First-principles data

| Formula | Space group | Case | Theory | Remark | Calculated smallest direct gap [eV] |
|---|---|---|---|---|---|
| Al<sub>5</sub>InN<sub>6</sub> | #157 | (10-10)-oriented surface, film 4.8 angstroms in thickness | HSE06@PBE | - | 2.827 |
| Sr<sub>2</sub>FeH<sub>6</sub> | #225 | (1 1 1)-oriented surface, film 8.6 angstroms in thickness | DFT (PBE) | doubtful | 1.110 |